With r2SCAN, we obtain for NaSbF6 (sodium hexafluoroantimonate(V)) (Fm-3m) (uniaxial [111] strain of +3%, laterally clamped) (remark: doubtful) a smallest first-neighbour distance of sodium of 2.284 Å and a longest center-to-vertex distance in the Na coordination polyhedron of 2.284 Å.